DFT results

When a dilute Ga solute in Y2Co3Si6 (P-3m1) is calculated with DFT-r2SCAN, the relaxation volume of the Ga solute is 3.0 Å3.